Calculated properties

SnPbGe3Si3 (Pm)
functional: r2SCAN meta-GGA
calculated density: 5.228 g/cm3
average distance from each atom to its closest neighbor: 2.474 Å
unit-cell parameter a: 5.874 Å
b: 4.121 Å
unit-cell parameter c: 8.242 Å
lattice angle β of the conventional cell: 90.24 degrees

MgLuNO (Pmma)
functional: r2SCAN meta-GGA
calculated density: 7.013 g/cm3
average distance from each atom to its closest neighbor: 2.074 Å
unit-cell parameter a: 4.614 Å
b: 3.828 Å
unit-cell parameter c: 6.148 Å
average distance from the Lu site to its 4 nearest neighbors: 2.212 Å

BaCaZr2O6 (Imm2)
functional: r2SCAN meta-GGA
calculated density: 5.415 g/cm3
average distance from each atom to its closest neighbor: 2.175 Å
unit-cell parameter a: 5.873 Å
b: 8.176 Å
unit-cell parameter c: 5.823 Å
average distance from the Ca site to its 5 nearest neighbors: 2.462 Å

Zr6ZnAg (Pm-3)
functional: r2SCAN meta-GGA
calculated density: 7.126 g/cm3
average distance from each atom to its closest neighbor: 2.834 Å
unit-cell parameter a: 5.517 Å
average distance from the Zn site to its 12 nearest neighbors: 3.082 Å

Ba2GeS2Se2 (P21/m)
functional: r2SCAN meta-GGA
calculated density: 4.543 g/cm3
average distance from each atom to its closest neighbor: 2.537 Å
unit-cell parameter a: 7.037 Å
b: 6.907 Å
unit-cell parameter c: 9.037 Å
lattice angle β of the conventional cell: 108.6 degrees

Cd3PbSe4 (R3m)
functional: HSE06 hybrid DFT
calculated density: 5.686 g/cm3
average distance from each atom to its closest neighbor: 2.695 Å
unit-cell parameter a: 4.375 Å
unit-cell parameter c: 45.47 Å
average distance from the Pb site to its 4 nearest neighbors: 2.954 Å

Rb2ZnO2 (Ibam)
functional: r2SCAN meta-GGA
calculated density: 4.734 g/cm3
average distance from each atom to its closest neighbor: 2.335 Å
unit-cell parameter a: 6.244 Å
b: 11.03 Å
unit-cell parameter c: 5.468 Å
average distance from the Rb site to its 10 nearest neighbors: 3.097 Å

Nb4InGeN2 (P-6m2)
functional: r2SCAN meta-GGA
calculated density: 8.190 g/cm3
average distance from each atom to its closest neighbor: 2.346 Å
unit-cell parameter a: 3.229 Å
unit-cell parameter c: 13.19 Å
average distance from the Nb site to its 3 nearest neighbors: 2.176 Å